Calculated properties

wurtzite AlN [P63mc], Li_i defect, q = +1, n_def = 1 × 10²⁰ cm⁻³, no scattering by free carriers
functional: HSE06 (partly with r2SCAN force constants) + T-matrix and Boltzmann transport
remark: the same calculation in r2SCAN missed its lab check on dopants that give free carriers; the defect's scattering is probably a little low
average phonon-defect scattering rate at 2 THz: 0.10 ns⁻¹
average phonon-defect scattering rate at 3 THz: 0.55 ns⁻¹
average phonon-defect scattering rate at 4 THz: 1.8 ns⁻¹
average phonon-defect scattering rate at 6 THz: 13 ns⁻¹
average phonon-defect scattering rate at 8 THz: 75 ns⁻¹
average phonon-defect scattering rate at 12 THz: 87 ns⁻¹

zincblende GaAs [F-43m], Ge_As defect, q = -1, n_def = 1 × 10²⁰ cm⁻³, no scattering by free carriers
functional: r2SCAN + T-matrix and Boltzmann transport
remark: this method missed its lab check on dopants that give free carriers; the defect's scattering is probably a little low; the change in the bonds probably reaches beyond the atoms calculated
average phonon-defect scattering rate at 0.5 THz: 0.0014 ns⁻¹
average phonon-defect scattering rate at 1 THz: 0.029 ns⁻¹
average phonon-defect scattering rate at 1.5 THz: 0.32 ns⁻¹
average phonon-defect scattering rate at 2 THz: 5.1 ns⁻¹
average phonon-defect scattering rate at 3 THz: 6.1 ns⁻¹
average phonon-defect scattering rate at 4 THz: 0.27 ns⁻¹

4H-SiC [P63mc], interstitial H, 4H polytype, charge -1, no free-carrier scattering, 1e20 defects/cm³
functional: HSE06 (partly with r2SCAN force constants) + T-matrix and Boltzmann transport
remark: the same calculation in r2SCAN missed its lab check on dopants that give free carriers; the defect's scattering is probably a little low
average phonon-defect scattering rate at 2 THz: 0.12 ns⁻¹
average phonon-defect scattering rate at 3 THz: 0.67 ns⁻¹
average phonon-defect scattering rate at 4 THz: 2.6 ns⁻¹
average phonon-defect scattering rate at 6 THz: 46 ns⁻¹
average phonon-defect scattering rate at 8 THz: 130 ns⁻¹
average phonon-defect scattering rate at 12 THz: 47 ns⁻¹

baddeleyite-type HfO2, hafnium vacancies, q = -4, n_def = 1 × 10²⁰ cm⁻³, no scattering by free carriers
functional: HSE06 (partly with r2SCAN force constants) + T-matrix and Boltzmann transport
remark: the same calculation in r2SCAN missed its lab check on dopants that give free carriers; the defect's scattering is probably a little low; the change in the bonds probably reaches beyond the atoms calculated; the host's anharmonic force constants fit less well than usual; a lower structure may have been missed; this charge state may not be the stable one
average phonon-defect scattering rate at 1.5 THz: 24 ns⁻¹
average phonon-defect scattering rate at 2 THz: 91 ns⁻¹
average phonon-defect scattering rate at 3 THz: 140 ns⁻¹
average phonon-defect scattering rate at 4 THz: 120 ns⁻¹
average phonon-defect scattering rate at 6 THz: 150 ns⁻¹
average phonon-defect scattering rate at 8 THz: 160 ns⁻¹